First-principles data

- nickel on the Ru sublattice at the Σ3 (112)[1$\bar{1}$0] symmetric tilt grain boundary in RuAl with the CsCl structure, 1.15 at/nm² of solute: LAK + Landauer transport (remark: the same calculation in r2SCAN missed its lab check on pure metals' clean boundaries; the solute hardly binds there; the solute's site lies off the boundary plane; may not be converged) solute contribution to the specific grain boundary resistance 0.066 fΩ m², AR 0.763 fΩ m², ⟨R⟩, average electron reflection probability 51.0 %, Landauer conductance per unit area 0.6684 ×10¹⁵ S/m²
- interstitial C at the asymmetric 53° grain boundary (12 -10 -2 3)/(-4 -6 10 13) in hcp Ru, site ranked 24 of 123 by stability with a machine-learned interatomic potential (1 = most stable), 0.77 solute atoms/nm²: LAK + Landauer transport (remark: the same calculation in r2SCAN missed its lab check on pure metals' clean boundaries) solute contribution to the specific grain boundary resistance 0.020 fΩ m², AR 0.815 fΩ m², mean reflection probability, electrons incident from (12 -10 -2 3) grain 52.9 %, mean reflection probability, electrons incident from (-4 -6 10 13) grain 60.0 %, Landauer conductance per unit area 0.6922 ×10¹⁵ S/m²
- N at the Σ9 (221)[1$\bar{1}$0] symmetric tilt grain boundary in fcc Cu, interstitially segregated, 1.3 solute atoms per square nanometre: PBEsol + Landauer transport (remark: the same calculation in r2SCAN missed its lab check on pure metals' clean boundaries; may not be converged) solute contribution to the specific grain boundary resistance 0.15 fΩ m², AR 0.395 fΩ m², ⟨R⟩, average electron reflection probability 31.1 %, Landauer conductance per unit area 0.7858 ×10¹⁵ S/m²
- F-doped Σ5 (210)[001] symmetric tilt grain boundary in fcc Rh, interstitially segregated, 3.1 solute atoms per square nanometre: PBEsol + Landauer transport (remark: the same calculation in r2SCAN missed its lab check on pure metals' clean boundaries; the solute changed the boundary's structure) solute contribution to the specific grain boundary resistance 0.165 fΩ m², AR 0.482 fΩ m², ⟨R⟩, average electron reflection probability 53.1 %, Landauer conductance per unit area 1.100 ×10¹⁵ S/m²
- (011)-twinned MnP-type NiSi with Ni replaced by Cl at the twin boundary, 3.01 at/nm² of solute: r2SCAN + Landauer transport (remark: this method missed its lab check on pure metals' clean boundaries; may not be converged) solute contribution to the specific grain boundary resistance 0.72 fΩ m², AR 2.56 fΩ m², ⟨R⟩, average electron reflection probability 59.1 %, Landauer conductance per unit area 0.2306 ×10¹⁵ S/m²
- O at the Σ3 (111)[1-10] symmetric tilt grain boundary in bcc Mo, interstitial, 1.45 solute atoms per nm²: PBEsol + Landauer transport (remark: the same calculation in r2SCAN missed its lab check on pure metals' clean boundaries; may not be converged) solute contribution to the specific grain boundary resistance 0.036 fΩ m², AR 0.805 fΩ m², ⟨R⟩, average electron reflection probability 50.2 %, Landauer conductance per unit area 0.6237 ×10¹⁵ S/m²
- interstitial F at the Σ5 (210)[001] symmetric tilt grain boundary in CsCl-type NiAl, 5.45 solute atoms per nm²: PBEsol + Landauer transport (remark: the same calculation in r2SCAN missed its lab check on pure metals' clean boundaries; the solute changed the boundary's structure; may not be converged) solute contribution to the specific grain boundary resistance 0.895 fΩ m², AR 1.68 fΩ m², ⟨R⟩, average electron reflection probability 63.1 %, Landauer conductance per unit area 0.3764 ×10¹⁵ S/m²
- interstitial H at the Σ11 (113)[1-10] symmetric tilt grain boundary in fluorite CoSi2, 1.07 solute atoms per nm²: PBEsol + Landauer transport (remark: the same calculation in r2SCAN missed its lab check on pure metals' clean boundaries) solute contribution to the specific grain boundary resistance 0.19 fΩ m², AR 2.04 fΩ m², ⟨R⟩, average electron reflection probability 62.3 %, Landauer conductance per unit area 0.3052 ×10¹⁵ S/m²
- interstitial N at the (101) twin boundary in C54 TiSi2, 2.49 solute atoms per nm², with a the shortest axis and c the longest: LAK + Landauer transport (remark: the same calculation in r2SCAN missed its lab check on pure metals' clean boundaries; may not be converged) solute contribution to the specific grain boundary resistance 0.424 fΩ m², AR 1.39 fΩ m², ⟨R⟩, average electron reflection probability 47.3 %, Landauer conductance per unit area 0.3409 ×10¹⁵ S/m²
- bcc W bicrystal containing interstitial O at an asymmetric Σ75 boundary, (3 $\bar{4}$ 0)∥(2 $\bar{1}$1 10), misoriented by 52.2°, site ranked 38 of 117 by stability with a machine-learned interatomic potential (1 = most stable), 0.66 solute atoms/nm²: PBEsol + Landauer transport (remark: the same calculation in r2SCAN missed its lab check on pure metals' clean boundaries) solute contribution to the specific grain boundary resistance 0.080 fΩ m², AR 1.55 fΩ m², mean probability of electron backscattering into the (3 $\bar{4}$ 0) grain for incidence from that grain 57.8 %, mean probability of electron backscattering into the (2 $\bar{1}$1 10) grain for incidence from that grain 58.4 %, Landauer conductance per unit area 0.3739 ×10¹⁵ S/m²
- Cl substituting for Al at the Σ5 (310)[001] symmetric tilt grain boundary in L12 Al$_{3}$Sc, 0.95 at/nm² of solute: LAK + Landauer transport (remark: the same calculation in r2SCAN missed its lab check on pure metals' clean boundaries; may not be converged) solute contribution to the specific grain boundary resistance -0.010 fΩ m², AR 1.80 fΩ m², ⟨R⟩, average electron reflection probability 50.9 %, Landauer conductance per unit area 0.2835 ×10¹⁵ S/m²
- Co-on-Mo substitutional defect at a C11b MoSi$_{2}$ (112)/[1$\bar{1}$0] symmetric tilt boundary, 1.22 at/nm² of solute: LAK + Landauer transport (remark: the same calculation in r2SCAN missed its lab check on pure metals' clean boundaries; may not be converged; sensitive to the cell, as the crystal has few channels) solute contribution to the specific grain boundary resistance 2 fΩ m², AR 18.4 fΩ m², ⟨R⟩, average electron reflection probability 68.1 %, Landauer conductance per unit area 0.03704 ×10¹⁵ S/m²
- Cu at the Σ3 (111)[1-10] symmetric tilt grain boundary (coherent twin) in fcc Ir, substituting for Ir, 1.3 solute atoms per nm²: r2SCAN + Landauer transport (remark: this method missed its lab check on pure metals' clean boundaries; may not be converged) solute contribution to the specific grain boundary resistance 0.0986 fΩ m², AR 0.196 fΩ m², ⟨R⟩, average electron reflection probability 27.1 %, Landauer conductance per unit area 1.380 ×10¹⁵ S/m²